First-principles data

Compound, Space group, Case, Functional, Remark, Result
NiSi2, Fm-3m, W migration by the interstitial mechanism, optB86b-vdW on r2SCAN geometries, not checked against measurements, migration barrier (in all three dimensions) 5.09 eV; solution energy at the highest saddle (against bulk W) 5.94 eV
dinickel silicide, #62, "vacancy-mediated W diffusion, Ni sublattice, paired with V_Ni, lattice parameters b < a < c", RPBE on r2SCAN geometries, not checked against measurements; activation energies built on it missed their lab check, migration barrier (along [010]) 1.64 eV; upper bound on the migration barrier (in all three dimensions) 2.30 eV; top of the highest hop in which the guest moves (above the lowest guest-vacancy pair) 1.62 eV
divanadium nitride, #162, "vacancy-mediated Ga diffusion, substituting for V, as a complex with a vacant V site", RPBE on r2SCAN geometries, not checked against measurements; activation energies built on it missed their lab check, migration barrier (within the (001) plane) 2.75 eV; upper bound on the migration barrier (in all three dimensions) 2.93 eV; top of the highest hop in which the guest moves (above the lowest guest-vacancy pair) 0.59 eV
diffusion of the interstitial F along the Σ5 (310)[001] symmetric tilt grain boundary in fluorite CoSi2, -, -, DFT (r2SCAN), not checked against measurements; some host atoms leave their sites in the lowest form, "migration barrier (along [001]) 1.83 eV; migration barrier (along [1-30]) 1.83 eV; migration barrier in the easiest direction minus the bulk's 0.26 eV; migration barrier in the easiest direction minus the bulk's, plus the segregation energy -1.22 eV"
sinoite (disilicon dinitride oxide), -, "Ca_{i} migration, path: the lowest for long-range travel along one line, charge +2", DFT (PBEsol), not checked against measurements, migration barrier 0.97 eV; migration volume (positive if pressure raises the barrier) 2.8 Å³; slope of the migration barrier with tensile biaxial strain in the (001) plane -30 meV/%; slope of the migration barrier with tensile strain under uniaxial stress along [100] 23 meV/%
TiAlN2, #141, "Ta_{i} migration, alloy with ordered site occupancies", PBEsol on r2SCAN geometries, not checked against measurements; a lower path may be missing, migration barrier (in all three dimensions) 3.68 eV; solution energy at the highest saddle (against bulk Ta) 12.03 eV
Os, P63/mmc, "Zn migration by the vacancy mechanism, on Os's site, paired with a vacancy of Os", RPBE on r2SCAN geometries, not checked against measurements, migration barrier (within the (001) plane) 2.86 eV; upper bound on the migration barrier (in all three dimensions) 2.93 eV; top of the highest hop in which the guest moves (above the lowest guest-vacancy pair) 0.89 eV; solute-vacancy binding energy (positive if they attract) 0.41 eV
diffusion of the Ru vacancy along the coincidence interface of RuAl(110) with Ti-terminated TiN(111), -, "13:21 coincidence cell, rotation angle 11.3°, TiN strained by 1.7% and -1.2%", DFT (r2SCAN), this method missed its lab check; an idealized interface, "migration barrier (along [001]) 2.48 eV; migration barrier (along [1-10]) 2.32 eV; migration barrier in the easiest direction minus the bulk's 0.21 eV; migration barrier in the easiest direction minus the bulk's, plus the segregation energy -0.11 eV"
elemental tantalum, #229, "vacancy-mediated La diffusion, on the Ta sublattice, in a pair with one Ta vacancy", DFT (r2SCAN), not checked against measurements, migration barrier (in all three dimensions) 1.60 eV; top of the highest hop in which the guest moves (above the lowest guest-vacancy pair) 1.60 eV; solute-vacancy binding energy (positive if they attract) 1.50 eV
molybdenum monocarbide, #187, "vacancy-mediated Mn diffusion, on the Mo sublattice, in a pair with one Mo vacancy", DFT (r2SCAN), not checked against measurements; activation energies built on it missed their lab check, migration barrier (within the (001) plane) 2.78 eV; upper bound on the migration barrier (in all three dimensions) 3.32 eV; top of the highest hop in which the guest moves (above the lowest guest-vacancy pair) 2.04 eV
Al, Fm-3m, "Ag migration by the vacancy mechanism, on Al's site, paired with a vacancy of Al", RPBE on r2SCAN geometries, not checked against measurements, migration barrier (in all three dimensions) 0.60 eV; top of the highest hop in which the guest moves (above the lowest guest-vacancy pair) 0.44 eV; solute-vacancy binding energy (positive if they attract) 0.04 eV
diffusion of the pair of substitutional Pd and a vacancy on Ni sites along the Σ5 (310)[001] symmetric tilt grain boundary in CsCl-type NiAl, -, -, DFT (r2SCAN), not checked against measurements; a lower path may exist, migration barrier (along [001]) 1.90 eV
diffusion of the Ti self-interstitial along the coincidence interface of C54 TiSi2(001) with N-terminated wurtzite AlN(000-1), -, "matched at 4:9 surface cells, rotated by 0.1°, AlN strained by 2.5% and 1.9%, with a the shortest axis and c the longest", RPBE, "the same calculation in r2SCAN missed its lab check; an idealized interface; the defect's lowest form includes an antisite, and might come apart", "migration barrier (along [110]) 1.39 eV; migration barrier (in the plane, perpendicular to [110]) 1.39 eV"
diffusion of the interstitial C in bulk MnP-type NiSi, -, -, DFT (PBEsol), not checked against measurements, migration barrier 0.94 eV
vanadium(III) nitride, #187, "vacancy-mediated Mg diffusion, substituting for V, as a complex with a vacant V site", optB86b-vdW on r2SCAN geometries, not checked against measurements; a structure wasn't relaxed in its final electronic state; activation energies built on it missed their lab check, migration barrier (within the (001) plane) 2.62 eV; upper bound on the migration barrier (in all three dimensions) 3.07 eV; top of the highest hop in which the guest moves (above the lowest guest-vacancy pair) 1.00 eV
RuTi, Pm-3m, "Nb migration by the vacancy mechanism, on Ti's site, paired with a vacancy of Ti", optB86b-vdW on r2SCAN geometries, not checked against measurements; activation energies built on it missed their lab check, migration barrier (in all three dimensions) 2.96 eV; top of the highest hop in which the guest moves (above the lowest guest-vacancy pair) 2.96 eV
diffusion of the O interstitial or interstitialcy along the Σ7 (21-30) twin boundary in WC-type TaN, -, -, DFT (PBEsol), not checked against measurements, "migration barrier (along [0001]) 1.51 eV; migration barrier (along [4-510]) 4.27 eV; migration barrier in the easiest direction minus the bulk's -2.08 eV; migration barrier in the easiest direction minus the bulk's, plus the segregation energy -6.10 eV"
diffusion of the interstitial C along the coincidence interface of Si-terminated CoSi2(111) with N-terminated WC-type TaN(0001), -, "matched at 7:12 surface cells, rotated by 10.9°, TaN strained by -2.2% and -2.2%", DFT (r2SCAN), this method missed its lab check; an idealized interface; a lower structure may exist; the clean interface may be only metastable, migration barrier (along [-101]) 3.22 eV; migration barrier (along [1-21]) 3.22 eV
pentatitanium trisilicide, #193, "vacancy-mediated Ge diffusion, starting from an Ge_Ti–V_Ti pair, whose minimum-energy arrangement puts Ge on the Si sublattice", PBEsol on r2SCAN geometries, not checked against measurements; an upper bound; activation energies built on it missed their lab check, migration barrier (along [001]) 2.49 eV; upper bound on the migration barrier (in all three dimensions) 2.74 eV
tantalum(IV) carbide, #225, "vacancy-mediated Hf diffusion, on the Ta sublattice, in a pair with one Ta vacancy", optB86b-vdW on r2SCAN geometries, not checked against measurements; activation energies built on it missed their lab check, migration barrier (in all three dimensions) 5.55 eV; top of the highest hop in which the guest moves (above the lowest guest-vacancy pair) 5.55 eV
gold, #225, "vacancy-mediated Mo diffusion, on the Au sublattice, in a pair with one Au vacancy", PBEsol on r2SCAN geometries, not checked against measurements, migration barrier (in all three dimensions) 1.59 eV; top of the highest hop in which the guest moves (above the lowest guest-vacancy pair) 1.59 eV; solute-vacancy binding energy (positive if they attract) 0.03 eV
Nb2N, P-31m, "V migration by the vacancy mechanism, on Nb's site, paired with a vacancy of Nb", RPBE on r2SCAN geometries, not checked against measurements; activation energies built on it missed their lab check, migration barrier (within the (001) plane) 2.88 eV; upper bound on the migration barrier (in all three dimensions) 3.33 eV; top of the highest hop in which the guest moves (above the lowest guest-vacancy pair) 2.67 eV
Ti2AlC, #194, Re_{i} migration, RPBE on r2SCAN geometries, not checked against measurements, migration barrier (within the (001) plane) 0.72 eV; upper bound on the migration barrier (in all three dimensions) 6.51 eV; solution energy at the highest saddle (against bulk Re) 2.45 eV
dipalladium silicide, #189, "vacancy-mediated Cu diffusion, on the Pd sublattice, in a pair with one Pd vacancy", PBEsol on r2SCAN geometries, not checked against measurements; activation energies built on it missed their lab check, migration barrier (along [001]) 1.01 eV; upper bound on the migration barrier (in all three dimensions) 1.20 eV; top of the highest hop in which the guest moves (above the lowest guest-vacancy pair) 0.91 eV